First-principles data

Co(0001) (clean surface), reaction AlMe2(OiPr) → C5H12AlO* + H* (by C-H scission; AlMe2(OiPr) = isopropoxodimethylaluminium), 0.84 nm² cell
functional: r2SCAN+rVV10
Bader charge of the reacting C atom at the transition state: -0.74 e
Bader charge of the reacting H atom at the transition state: -0.11 e

otherwise H-covered 4H-SiC(000-1), reaction BH2* → BH* + H* (decomposition of an adsorbed fragment; the group's H moves to a surface C atom that is two bonds from its site) at two neighbouring top atoms (C-BH2 and bare C), 0.98 nm² cell
functional: r2SCAN+rVV10
Bader charge of the reacting C atom at the transition state: -2.36 e
Bader charge of the reacting B atom at the transition state: 1.51 e
Bader charge of the reacting H atom at the transition state: -0.05 e

TiN (100), bare, reaction Ru(EtCp)2 → C14H17Ru* + H* (by C-H scission, on the surface's metal atoms; Ru(EtCp)2 = bis(ethylcyclopentadienyl)ruthenium) at a full inhibitor layer of 1,3-dimethylimidazol-2-ylidene (bound by IMe → C5H7N2* + ½ H2; 3.4 per nm²), less one molecule per cell,, 1.78 nm² cell
functional: r2SCAN+rVV10
remark: an unconfirmed saddle
Bader charge of the reacting C atom at the transition state: -0.33 e
Bader charge of the reacting H atom at the transition state: 0.29 e

bare Mo(110), reaction OMe* → H2C=O* + H* (ligand's decomposition on a metal; following MeOH → OMe* + H), 1.12 nm² cell
functional: r2SCAN+rVV10
Bader charge of the reacting C atom at the transition state: 0.38 e
Bader charge of the reacting O atom at the transition state: -1.20 e
Bader charge of the reacting H atom at the transition state: -0.18 e